DD-r²SCAN gives Ag on Zn's site next to a vacancy of Zn in zinc-blende ZnS [F-43m] (in its lowest form at each charge) (remark: not checked against measurements) a lowest principal value of the elastic dipole (positive if it expands the crystal) (charge -2, Fermi level at the valence band top) of -3.2 eV, a middle principal value of the elastic dipole (positive if it expands the crystal) (charge -2, Fermi level at the valence band top) of 0.7 eV and a highest principal value of the elastic dipole (positive if it expands the crystal) (charge -2, Fermi level at the valence band top) of 1.4 eV.